Computed values

When Bi_Hf in HfPtSi in #62 (1 out of 8) is calculated with optPBE-vdW, the energy of substitution is 4.33 eV.